Simulation summary

Within r²SCAN, an As dangling bond (backed by one Al, one Ga and one In) near the interface of Al$_{2}$O$_{3}$ on As-terminated In$_{0.5}$Ga$_{0.5}$As(001) (1.1 Å into the In0.5Ga0.5As from interface 1, the upper As-terminated (001) face of In0.5Ga0.5As against Al2O3, total charge 0, reaction: As-H + H′2 → As-H′ + HH′) (remark: one path at one site in one model; an end point may not be fully relaxed; more than one step, with one saddle converged; the path dips below its end; only H's modes are counted; not checked against measurements) is found to have a zero-point vibrational energy (ZPVE) correction to the forward barrier height, with H of -0.123 eV, a zero-point energy correction to the forward activation energy, with deuterium of -0.087 eV, a ΔZPE of the reverse barrier with hydrogen of -0.123 eV, a zero-point vibrational energy correction to the reverse activation barrier, deuterium isotope of -0.087 eV, a zero-point energy contribution to ΔE of reaction, with hydrogen of -0.001 eV and a change in reaction energy due to zero-point energy, deuterated of -0.001 eV.
V_O near the amorphous-Al$_{2}$O$_{3}$/ZnO(11$\bar{2}$0) interface (5.3 Å into the amorphous Al2O3 from interface 1, total charge 0, reaction: the O vacancy + H2 → 2 H on its cations) was studied in r²SCAN (remark: one path at one site in one model; only H's modes are counted; not checked against measurements), where its zero-point vibrational energy (ZPVE) correction to the forward barrier height, with H equals -0.071 eV, its zero-point energy correction to the forward activation energy, with deuterium equals -0.050 eV, its ΔZPE of the reverse barrier with hydrogen equals -0.069 eV, its zero-point vibrational energy correction to the reverse activation barrier, deuterium isotope equals -0.049 eV, its zero-point energy contribution to ΔE of reaction, with hydrogen equals -0.002 eV and its change in reaction energy due to zero-point energy, deuterated equals -0.001 eV.
Within r²SCAN, O vacancy near the amorphous Al$_{2}$O$_{3}$/amorphous SiO$_{2}$ interface (6.1 Å into the amorphous SiO2 from interface 1, total charge 0, reaction: among the atoms of Si-Si + HF, a step that breaks F-H and forms Si-H and Si-F) (remark: one path at one site in one model; a more direct path may be much lower; may include a change elsewhere in the stack; the reactants have a lower arrangement; only H's modes are counted, with one too many at the saddle; not checked against measurements) is found to have a zero-point vibrational energy (ZPVE) correction to the forward barrier height, with H of -0.053 eV, a zero-point energy correction to the forward activation energy, with deuterium of -0.038 eV, a ΔZPE of the reverse barrier with hydrogen of -0.005 eV, a zero-point vibrational energy correction to the reverse activation barrier, deuterium isotope of -0.003 eV, a zero-point energy contribution to ΔE of reaction, with hydrogen of -0.049 eV and a change in reaction energy due to zero-point energy, deuterated of -0.034 eV.
Within r²SCAN, an In dangling bond (backed by two P and one O) near the interface of Al2O3 on In-terminated InP(001) (0.4 Å into the InP from interface 2, the lower cation-terminated (001) face of InP against Al2O3, total charge +1, reaction: In-H + H on an anion → bare In + H2) (remark: one path at one site in one model; only H's modes are counted; not checked against measurements) is found to have a zero-point vibrational energy (ZPVE) correction to the forward barrier height, with H of -0.063 eV, a zero-point energy correction to the forward activation energy, with deuterium of -0.045 eV, a ΔZPE of the reverse barrier with hydrogen of 0.014 eV, a zero-point vibrational energy correction to the reverse activation barrier, deuterium isotope of 0.010 eV, a zero-point energy contribution to ΔE of reaction, with hydrogen of -0.078 eV and a change in reaction energy due to zero-point energy, deuterated of -0.055 eV.
a twofold-coordinated N with a dangling bond (bonded to two Si) near the Si$_{3}$N$_{4}$/Si(001) interface (3.0 Å into the amorphous Si3N4 from interface 1, total charge +1, reaction: N-H + H on an anion → bare N + H2) was studied in r²SCAN (remark: one path at one site in one model; more than one step, with one saddle converged; only H's modes are counted; not checked against measurements), where its zero-point vibrational energy (ZPVE) correction to the forward barrier height, with H equals -0.336 eV, its zero-point energy correction to the forward activation energy, with deuterium equals -0.237 eV, its ΔZPE of the reverse barrier with hydrogen equals -0.136 eV, its zero-point vibrational energy correction to the reverse activation barrier, deuterium isotope equals -0.096 eV, its zero-point energy contribution to ΔE of reaction, with hydrogen equals -0.200 eV and its change in reaction energy due to zero-point energy, deuterated equals -0.142 eV.
Within r²SCAN, a Si dangling bond (backed by three Si, a centre of the Pb family) near the interface of SiO2 on Si(001) (0.9 Å into the Si from interface 1, total charge 0, reaction: Si• + H2 → Si-H + H) (remark: one path at one site in one model; the released atom ends up bonded, not free; the products have a lower arrangement; only H's modes are counted; the same calculation in HSE06 missed its lab check) is found to have a zero-point vibrational energy (ZPVE) correction to the forward barrier height, with H of -0.108 eV, a zero-point energy correction to the forward activation energy, with deuterium of -0.076 eV, a ΔZPE of the reverse barrier with hydrogen of -0.173 eV, a zero-point vibrational energy correction to the reverse activation barrier, deuterium isotope of -0.122 eV, a zero-point energy contribution to ΔE of reaction, with hydrogen of 0.065 eV and a change in reaction energy due to zero-point energy, deuterated of 0.046 eV.
Within r²SCAN, Al$_{2}$O$_{3}$/GaN(0001) interface with a nearby oxygen vacancy (1.1 Å into the amorphous Al2O3 from interface 1, the Ga face, (0001), of GaN against Al2O3, total charge +2, reaction: H in the O vacancy + H on a nearby anion → the vacancy + H2) (remark: one path at one site in one model; only H's modes are counted; not checked against measurements) is found to have a zero-point vibrational energy (ZPVE) correction to the forward barrier height, with H of -0.112 eV, a zero-point energy correction to the forward activation energy, with deuterium of -0.079 eV, a ΔZPE of the reverse barrier with hydrogen of 0.025 eV, a zero-point vibrational energy correction to the reverse activation barrier, deuterium isotope of 0.017 eV, a zero-point energy contribution to ΔE of reaction, with hydrogen of -0.137 eV and a change in reaction energy due to zero-point energy, deuterated of -0.097 eV.
Within r²SCAN, an O vacancy near the interface of SiO$_{2}$ on the polar faces of 4H-SiC (3.1 Å into the amorphous SiO2 from interface 1, the Si face, (0001), of 4H-SiC against SiO2, total charge 0, reaction: Si-Si + HF → Si-F + H-Si) (remark: one path at one site in one model; only H's modes are counted, with one too many at the saddle; not checked against measurements) is found to have a zero-point vibrational energy (ZPVE) correction to the forward barrier height, with H of -0.087 eV, a zero-point energy correction to the forward activation energy, with deuterium of -0.062 eV, a ΔZPE of the reverse barrier with hydrogen of -0.064 eV, a zero-point vibrational energy correction to the reverse activation barrier, deuterium isotope of -0.045 eV, a zero-point energy contribution to ΔE of reaction, with hydrogen of -0.023 eV and a change in reaction energy due to zero-point energy, deuterated of -0.017 eV.